According to r2SCAN+rVV10, BiClF2 (space group Cmcm) has a net moment of 0.00 μB/atom.